Computed values

[DFT (r2SCAN)] NbTiBiO6 in P1, No. 1: largest shear thickness coupling k2 = 2.1 %, largest clamped film e31f = 0.65 C/m², largest harvesting figure = 1.5 GPa
[DFT (r2SCAN)] ordered Mg0.75Zn0.25O in P-43m, No. 215: largest shear thickness coupling k2 = 11.6 %, largest clamped film e31f = 0.77 C/m², largest harvesting figure = 10.7 GPa
[DFT (r2SCAN)] BaSrGa4O8 in Imm2: largest shear thickness coupling k2 = 7.3 %, largest clamped film e31f = 0.85 C/m², largest harvesting figure = 6.7 GPa
[r2SCAN+U and HSE06] In2CoGeO6 in R3, No. 146: largest shear thickness coupling k2 = 3.0 %, largest clamped film e31f = 0.41 C/m², largest harvesting figure = 1.5 GPa
[r2SCAN+rVV10 and r2SCAN] In2Zn2S5 in R3m, No. 160: largest shear thickness coupling k2 = 3.5 %, largest clamped film e31f = 0.26 C/m², largest harvesting figure = 0.5 GPa
[DFT (r2SCAN)] ordered ZnGeAs1.5P0.5 in C2, No. 5: largest shear thickness coupling k2 = 0.2 %, largest clamped film e31f = 0.16 C/m², largest harvesting figure = 0.2 GPa
[r2SCAN+U and HSE06] MnTaMoO6 in P42nm: largest shear thickness coupling k2 = 1.4 %, largest clamped film e31f = 0.97 C/m², largest harvesting figure = 2.2 GPa
[DFT (r2SCAN)] alpha-BiSeO3Cl: largest shear thickness coupling k2 = 2.8 %, largest clamped film e31f = 0.29 C/m², largest harvesting figure = 0.77 GPa